Within vdW-DF3-opt2, rhombohedral BaTiO3 in R3m is found to have a calculated smallest direct gap of 2.686 eV. In experiments on BaTiO3 (tetragonal, P4mm), the smallest direct gap is 3.13 eV (single crystal, 298 K, from k^2 extrapolation, optical absorption edge). Within GGA-PBEsol, WPdCo in Cmcm is found to have a lowest optical phonon at the zone centre (negative if imaginary) of 90.64 cm⁻¹. Within PBEsol+DMFT, AgLa₂NiSb₂ in P6̄m2, no. 187 is found to have a largest lasting moment of a d shell in the paramagnet of 0.074 μB, a largest instantaneous moment of a d shell of 0.976 μB and a mass enhancement of the quasiparticles of 1.089. AlAs₄Ga₂In in Pmm2, no. 25 ((001)-plane biaxial strain: -1.6%) was studied in GGA-PBEsol, where its volume equals 23.6 Å³/atom.